DFT results

Compound, Space group, Case, Functional, Remark, Result, expt.
Bi₃Ca₆O, Cc, -, r²SCAN+rVV10, -, shear modulus 15 GPa; Young's modulus of elasticity 39 GPa, -
Cu3TiSe4, P-43m, -, r2SCAN meta-GGA, -, shear modulus 15 GPa; Young's modulus of elasticity 39 GPa, -
RuSi₂, Cmce, -, DFT (PBEsol), -, shear modulus 118 GPa; Young's modulus of elasticity 295 GPa, -
ZrTi2O, Cmmm, -, r²SCAN with the coupling to phonons, -, Sommerfeld constant γ from r2SCAN 6.90 mJ/(mol K²), -
SrAg4Ge2, Cmmm, -, "phonons alone in r²SCAN, at 300 K", -, "electron mean free path λ at 300 K (r2SCAN, with any SOC correction) 9.6 nm; intrinsic (phonon-limited) resistivity ρ_e-ph at T = 300 K (r²SCAN plus SOC correction, if any) 15.59 uOhm cm", -
In₂BiTe₃, P3̄m1, -, G0W0 from r²SCAN, -, G0W0 band narrowing at the Fermi level (r2SCAN starting point) -2 %; occupied bandwidth from G₀W₀ on top of r²SCAN 6.50 eV; Z(E_F) from r2SCAN-based G0W0 0.743, -
SnCd₂SiN₄, Pmn2₁, -, r2SCAN meta-GGA, -, bulk modulus B 157 GPa, -
Zr2Co2Zn, Immm, -, r²SCAN+rVV10, -, atomic volume 15.7 Å³/atom, -
PtRb₂S₂, Immm, -, DD-r²SCANH with spin-orbit coupling, -, calculated E_g 2.97 eV, -
Cu₄YP₂, P4₂/mnm, -, "phonons alone in r²SCAN, at 300 K", -, "electron mean free path λ at 300 K (r2SCAN, with any SOC correction) 11.9 nm; resistivity due to electron-phonon scattering at 300 K 17.14 uOhm cm", -
Hg₂CoLa₆, Amm2, "(1 3 1) surface, ISPIN = 1", r2SCAN meta-GGA, -, surface formation energy 0.78 J/m², -
minium (red lead), -, -, r²SCANh, -, calculated direct gap E_g^dir 2.24 eV; calculated band-gap energy (incl. SOC) 2.11 eV; ρ 8.74 g/cm^3; E_hull (compound itself excluded from the hull) -30 meV per atom, "band gap = 2.1 eV (n-type), density = 8.926 g/cm³ (minium, 298 K, X-ray density)"
Cd3BeS4, Pmn21, -, HSE06 hybrid DFT, -, calculated E_g 2.79 eV, -
Gd3As2Te, P-3m1, "temperature: 300, mass of: As, mass: 127.6", "Boltzmann equation in r²SCAN, with As's mass set to 127.6", -, "r²SCAN BTE mode-averaged phonon linewidth normalized by frequency at 300 K with mass substitution on one element 0.38 %; wave-like tunneling fraction of the lattice thermal conductivity at 300 K from the Boltzmann transport equation in r2SCAN with the mass of one element altered 0.62 %; Γ_4ph/Γ_total of heat-carrying phonons at 300 K (r2SCAN, BTE, mass of one element changed) 11.2 %; phonon mean free path at 50% cumulative lattice thermal conductivity at 300 K (BTE, r2SCAN, one element's mass changed) 46.7 nm", -
V₅BiO₁₀, P1, -, r²SCAN+U, -, formation enthalpy -2.34 eV per atom, -
Zn₅Te₄Se, Imm2, -, r²SCAN+rVV10, -, "lattice thermal conductivity along the most conductive direction at 300 K (BTE, r2SCAN) 12.16 W/(m·K)", -
CeSiBO5, P31, -, r2SCAN meta-GGA, without scattering by spins, "lattice thermal conductivity along the a axis at 300 K from the Boltzmann transport equation with r2SCAN 3.54 W/(m·K); b-axis lattice thermal conductivity at 300 K from the Boltzmann transport equation with r2SCAN 3.54 W/(m·K); lattice thermal conductivity κ_L in the c direction at 300 K from the phonon BTE with the r2SCAN functional 6.11 W/(m·K); κ_L (avg., isotopically pure, 300 K, r2SCAN-BTE) 4.42 W/(m·K); lattice thermal conductivity along the most conductive direction at 300 K (BTE, r2SCAN) 6.11 W/(m·K)", -
Ta4Nb4W, I4/mmm, gap: HSE06, "r²SCAN, with independent particles", -, thickness for OD 3 at 193 nm 34 nm; 193 nm refractive index (RI) of the film 1.11; film extinction coefficient at 193 nm 3.15, -
CdSiP2, I-42d, -, "strained cells' levels (r²SCAN, without spin-orbit coupling)", -, hole deformation potential Ξ_h 1.0 eV, -
V₃TiO₈, P1, -, Boltzmann equation in r²SCAN+U, -, "relative contribution of phonon coherences to the lattice thermal conductivity at 300 K (BTE, r2SCAN+U) 10.00 %; average frequency-normalised phonon broadening at 300 K from r2SCAN+U Boltzmann transport calculations 1.80 %", -
Sc₆BiSe₅, C2/m, -, r2SCAN meta-GGA, -, atomic volume 21.4 Å³/atom, -
Hf6CO, P-31c, -, r2SCAN meta-GGA, -, atomic volume 17.6 Å³/atom, -
Ir₃Os, Pm3̄m, -, r2SCAN meta-GGA, -, atomic volume 14.1 Å³/atom, -
ZnAg₂GeTe₄, I4̄, start: r²SCAN, G0W0 from r²SCAN, -, smallest direct quasiparticle gap from G0W0 on top of r2SCAN 0.85 eV; energy of the minimum direct gap above E_g in r²SCAN-based G₀W₀ 0.00 eV, -